Compound  Space group  System  Theory  Remark  Result
TiMoGe4  Pmn21  -  TPSS  -  reflectance at 589 nm 50.22 %; refractive index at 589 nm 4.719; extinction coefficient at 589 nm 2.284; refractive index at 193 nm 1.489; extinction coefficient at 193 nm 3.186
Cs2NaInBr6  Fm-3m  -  DD-RSH-CAM  -  calculated widest gap near the Fermi level 4.477 eV; calculated gap between filled and empty levels 4.477 eV
Ti3GaN  P4/mbm  -  PET-OMat-S (machine-learned potential)  -  shear modulus (Hill average) 59.50 GPa; Young's modulus (Hill average) 158.4 GPa; elastic constant C11 262.6 GPa; elastic constant C12 95.08 GPa; elastic constant C13 116.7 GPa; elastic constant C33 227.9 GPa
ZrPt5Zn4  P4/mmm  neutral interstitial Pt, 40 atoms per supercell, pure elements as reference  r2SCAN  -  defect formation energy 4.15 eV
La2Rh3Zn  P63/mmc  (10-10) surface, thickness t = 9.6 Å  PBEsol  -  surface energy 1.44 J/m2
MoP  P63/mmc  +1% biaxial strain in the (0001) plane  r2SCAN  -  density of states within about 0.4 eV of the Fermi level 0.385 states/eV per atom
LaAgGa2Al  I-4m2  -  SevenNet-0 (machine-learned potential)  -  energy of formation -0.51 eV/atom
RbTl2F7  Cmmm  -  PET-MAD-S 1.6 (machine-learned potential)  -  energy of formation -2.29 eV/atom
ZrNiSi  P4/nmm  (0 0 1) surface, thickness t = 12.7 Å  r2SCAN  -  density of states within about 0.2 eV of the Fermi level 0.508 states/eV per atom
RuNi6Zn  P4/mmm  neutral missing Ni atom (next to 8 Ni and 4 Zn), 32 atoms per supercell, pure elements as reference  r2SCAN  doubtful: the cells may be in different spin or electronic states, so their differences needn't come from the stated change  defect formation energy 1.20 eV
Pt6Pd4Si5  C2  Ni substituting for Pt (site 5 of 6), 1 in 12  BEEF-vdW  -  density of states within about 0.4 eV of the Fermi level 0.371 states/eV per atom
Ca2Rh3NiGa4  P-4m2  neutral antisite Ga on the Rh sublattice (4-fold site), 30 atoms per supercell  PBEsol  -  density of states within about 0.4 eV of the Fermi level 0.479 states/eV per atom
SrAuCuSi2  I-4m2  -  PET-OMAD-S (machine-learned potential)  -  lowest optical phonon at the zone centre (negative if imaginary) 69.84 cm⁻¹
Y4Al3Zn3  Amm2  -  HSE06  -  density of states within about 0.4 eV of the Fermi level 0.514 states/eV per atom
Fe2AlSi  Pm-3m  neutral antisite Si on the Al sublattice (8-fold site), 32 atoms per supercell  r²SCAN+rVV10  -  density of states within about 0.4 eV of the Fermi level 0.740 states/eV per atom
ordered Hg0.75Zn0.25S  -  film, in (010) orientation,, ca. 8 Å thick, in the ordered crystal's own setting, outermost S sites occupied by Se  HSE06  -  calculated smallest direct gap 1.805 eV